We ran r2SCAN+rVV10 on the etch step (*Ge)(*GeH)(*Si)Si(OH) + HF(g) + HF(g) → (*Ge)(*GeH)SiF(OH) + *SiH + HF(g) (HF breaking the Si-Si back bond, with a second HF as the proton's relay) on dimerized Si0.5Ge0.5(100) with OH at the Si end and H at the Ge end of each dimer, on alternating sides of the row (initial coordination shell of Si: O at 1.66 Å, Si at 2.36 Å, two Ge at 2.40 and 2.47 Å, rupture of the 2.36 Å bond, supercell area 1.22 nm²) (remark: one random arrangement of the alloy) and found that its zero-point vibrational energy (ZPVE) correction to the barrier height from the adsorbed state is -0.17 eV, its ZPE(TS) − ZPE(separated reactants) is 0.00 eV, its zero-point contribution to the pre-reaction co-adsorption energy of the two molecules is 0.17 eV and its zero-point vibrational energy (ZPVE) correction to the reaction energy, with reactants and products at infinite separation is 0.03 eV. We ran r2SCAN+rVV10 on the reaction O-GaMe2* + NH3 → O-GaMe(NH2)* + CH4 (co-reactant's ligand exchange; following O-H* + GaMe3 → O-GaMe2* + CH4; the grafted Ga is bonded to one O and one OH of the surface) on hydroxylated α-cristobalite SiO2(101) with 4.9 single silanols per nm² (1.63 nm² supercell) and found that its ZPE(TS) − ZPE(adsorbed state) is -0.09 eV, its ΔZPE of the transition state relative to the separated reactants is 0.01 eV, its ZPE correction to the adsorption energy of the unreacted adsorbed state is 0.10 eV and its ZPE contribution to the overall reaction energy, with reactants and products both at infinite separation is 0.00 eV. When the reaction N (adatom) + P (top layer) → N (top layer) + P (adatom) (an adatom's exchange into the top layer) on clean (110) surface of InP (1.47 nm² supercell) is calculated with r2SCAN+rVV10 (remark: its electronic state is in doubt), the zero-point correction to the activation barrier (from an intermediate) is -0.04 eV. We ran r2SCAN+rVV10 on the etch step H2O2(g) → H2O (near the surface, with no covalent bond to it) + O (on its neighbour Si and the site's own Si), with the surface's Si-Si (the named bond) parted (the first reaction of H2O2 near the Si-Si back bond of (*Si)SiF3; once the site has reacted with 2 HF) on (2×1) Si(100) with H on every dimer atom, one each (1.18 nm² supercell) and found that its ΔE_ZPE for the barrier measured from the adsorbed state is -0.05 eV, its zero-point correction to the apparent activation barrier, measured from the separated reactants is -0.01 eV, its ZPE correction to the adsorption energy before reaction is 0.05 eV and its ΔE_ZPE for the reaction, from isolated reactants to product is 0.04 eV. When the reaction Cl* + H* → HCl(g) (recombinative desorption) at neighbouring atoms of two dimers in one row (Ge-Cl and Ge-H) on otherwise clean Ge(001)-2x1, the first atom's dimer partner being one B atom (2.56 nm² supercell) is calculated with r2SCAN+rVV10, the ΔZPE‡ is -0.09 eV and the zero-point energy correction to the reaction energy to the separated products is -0.06 eV. When the reaction Hf(NMe2)4 → Hf(NMe2)3* + NMe2* (dissociative adsorption) on adsorbate-free AlN(10-10) (0.93 nm² supercell) is calculated with r2SCAN+rVV10 (remark: crowded by its periodic images; the saddle covers only a later part of the step), the ZPE(TS) − ZPE(initial state of the path) is -0.03 eV and the ΔZPE of the transition state relative to the separated reactants is 0.00 eV. We ran r2SCAN+rVV10 on the reaction Si (adatom) + Ga (top layer) → Si (top layer) + Ga (adatom) (an adatom's exchange into the top layer) on clean GaSb(110) (1.58 nm² cell) and found that its zero-point correction to the activation barrier (from an intermediate) is -0.02 eV and its zero-point energy correction to the reaction energy is 0.01 eV. We ran r2SCAN+rVV10 on the reaction Mg (adatom) + Al (top layer) → Mg (top layer) + Al (adatom) (an adatom's exchange into the top layer) on clean (10-10) surface of AlN (1.23 nm² supercell) and found that its zero-point correction to the activation barrier (from an intermediate) is -0.05 eV and its zero-point energy correction to the reaction energy is 0.01 eV. We ran r2SCAN+rVV10 on the reaction Hf(NMe2)3* → Hf(NMe2)2* + NMe2* (further dissociation; following Hf(NMe2)4 → Hf(NMe2)3* + NMe2*; the grafted Hf is bonded to three O of the surface) on bare (-111) surface of monoclinic ZrO2 (1.33 nm² supercell) and found that its ΔZPE‡ is -0.01 eV and its zero-point energy correction to the reaction energy is 0.00 eV. We ran r2SCAN+rVV10 on the reaction H* + H* → H2(g) (recombinative desorption) at the two atoms of one dimer (Si-H and Si-H) on H-covered Si(001)-2×1, with one Ga atom in the nearest like top site that isn't bonded to the site (no H on Ga, 2.36 nm² cell) and found that its ΔZPE‡ is -0.10 eV and its zero-point energy correction to the reaction energy to the separated products is -0.16 eV. We ran r2SCAN+rVV10 on the reaction Ge2H6(g) → GeH3* + GeH3* (dissociative adsorption) at the two atoms of one dimer (bare Ge and bare Ge) on otherwise Cl-terminated Ge(001)-(2×1) (2.56 nm² supercell) and found that its ZPE(TS) − ZPE(adsorbed state) is -0.06 eV, its ΔZPE of the transition state relative to the separated reactants is -0.05 eV, its ZPE correction to the adsorption energy of the unreacted adsorbed state is 0.00 eV and its change in zero-point energy from the separated reactants to the product is 0.05 eV. When the etch step *Ga + *NH2 + HF(g) → *Ga-F + NH3(g) (HF turning NH2 into NH3) on GaN(10-10) facet whose top Ga atoms each carry one NH2 and whose top N atoms each carry one H (cell area 0.99 nm²) is calculated with r2SCAN+rVV10 (remark: the saddle covers only a later part of the step), the zero-point correction to the activation barrier (from the start of the path) is 0.02 eV and the ZPE(TS) − ZPE(separated reactants) is 0.14 eV.